At the DFT (r2SCAN) level, Ir3 Zr5 in #193 shows a plasma energy (a) of 2.0 eV and a plasma energy (c) of 3.8 eV.
According to PBEsol + spin-orbit coupling, Ni1 P2 W1 in #194 has a plasma energy of 3.5 eV, a root mean square Fermi speed of 0.50 ×10⁶ m/s, a coupling weighted logarithmic mean phonon energy of 18 meV, a coupling weighted root mean square phonon energy of 24 meV, a lambda times mean square phonon energy of 180 meV² and a phonon energy below which half of lambda lies of 14 meV.